First-principles data

Calculations on Cs2CdS2O6 (space group R-3m) with PBE+D3(BJ) yield a mean electron effective mass of 0.58 electron masses.
With optB88-vdW, we obtain for an isolated sheet of hafnium silicon telluride (+1% equibiaxial in-plane strain) (remark: doubtful) a density of states within about 0.2 eV of the Fermi level of 0.291 states/eV per atom.